1. the gas-phase reaction MoH2Cp2 + Si(OH)(OSiH3)3 → MoH(OSi(OSiH3)3)Cp2 + H2, second reactant: a molecular model of a lone silanol; surface modeled: silica: ωB97X-D3(BJ) interatomic distance R(Mo-O) of the newly created bond in the first product 2.07 angstrom, Mayer bond order of the new Mo-O bond in the first product 0.58, partial atomic charge (Hirshfeld) on Mo in product 1 0.51 e, d(H–H) of the new bond in the second product 0.76 angstrom, second-product Mayer bond order for the new H-H bond 1.00